Computed values

Formula; Symmetry; Functional; Remark; Result
O6ScV2; P2_1/c; r2SCAN+U; -; ΔEf -2.83 eV/atom
Cu6Fe2Ge3S12Zn (114) surface; I-4; r²SCAN; may be polar; E_surf 0.57 J m⁻²
Si4Ti3; Cmcm; r2SCAN, from the optical spectrum; -; free-carrier plasma energy 2.89 eV
AlBF2O3Ra; P-62c; r²SCAN; -; lattice contribution to the thermal conductivity at 300 K, maximized over direction (Boltzmann equation, r2SCAN functional) 3.51 W/(m K)
MgV2O4; I41/a; r2SCAN+U; -; total magnetic moment per atom 0.00 μB/atom
Co2O8P2Sr; P-3; r2SCAN+U; -; "G 25 GPa; Young's modulus 69 GPa"
BaGa6Pd4 (21-30) surface; P-6m2; r²SCAN; -; E_surf 0.94 J m⁻²
Ba8HfO24Ti7; I4mm; HSE06; -; "electronic contribution to the dielectric constant 4.85; lowest optical phonon frequency at Γ -180 1/cm; highest Γ-point phonon frequency including LO–TO splitting 824 1/cm"